Task: estimate the DD-RSH-CAM result for a Si_Li center in ferroelectric LN.
Answer: shortest Si–O bond length, q = +3 1.79 Å, distance of the Si atom from the lattice site, charge +3 0.26 Å, shortest Si–O bond length, q = +1 1.74 Å and distance of the Si atom from the lattice site, charge +1 0.29 Å

Task: estimate the r²SCAN+rVV10 result for a supported W_3 cluster on 1L PtSe2 (1T polytype) (lowest-energy structure found, unreacted with the surface) (remark: this method missed its lab check; rests on an intact structure that is metastable against reacting with the surface; the flat form isn't level).
Answer: energy per atom above the bulk-metal reference 4.08 eV and E_bind per atom, free-atom reference (positive = stable) 4.28 eV

Task: estimate the transition-state theory on r²SCAN+rVV10 result for the reaction Mo(NtBu)2(NMe2)2 → Mo(NtBu)(NMe2)2* + NtBu* (Mo(NtBu)2(NMe2)2 = bis(tert-butylimido)bis(dimethylamido)molybdenum) at a full inhibitor layer of butylphosphonic acid (bound by BuPO3H2 → PC4H10O3* + ½ H2; 5.4 per nm²), less one molecule per cell, on clean W(110) (1.48 nm² slab cell, gas phase at 10 Pa) (remark: not checked against measurements; a surface atom is drawn up, over an unknown barrier; from a constrained structure, not a true saddle; the reference layer relaxed to a lower form; the top may be a constrained point on the way into the layer; with estimated vibrations).
Answer: log10(A / s⁻¹) for the reaction from the adsorbed state at 250 °C 9.3 and log10 of the first-order rate constant for reaction of the adsorbed species, in s⁻¹, at 250 °C -82.7

Q: What does GGA-PBEsol give for Ni diffusion in bulk fcc Cu (remark: the same calculation in r2SCAN missed its lab check)?
A: The energy of substitutional Ni above the most favourable Ni configuration there is 0.00 eV and the energy of substitutional Ni paired with an Cu-site vacancy, relative to the lowest-energy Ni state there is 1.24 eV.